MACE-MPA-0 (machine-learned potential) gives a neutral O vacancy (site 3 of 8) in Mg5Zn3O8 (Pm) (32-atom cell, from the pure elements) an E_f of 5.20 eV.
r²SCAN predicts that a neutral hydrogen interstitial defect in Ni5InTe (P4/mmm, No. 123) (supercell size: 28 atoms, reference: pure elements) has an E_f of 0.09 eV.